Calculated properties

crystal; space group; system; functional; result
Mg₂Zn₃Se₄Te; Imm2; at 8 GPa; DFT-LDA; calculated smallest direct gap 1.597 eV
SrAl2Se4; I422; -; DFT (PBEsol); mean electron mass 0.35 electron masses
TiPt₂S₃Se₃; P3m1; -; vdW-DF; density of states within about 0.2 eV of the Fermi level 0.115 states/eV per atom
monoclinic ZrMo₂O₈; C2/c; -1.5% uniaxial strain along [001]; HSE06 hybrid DFT; calculated smallest direct gap 4.487 eV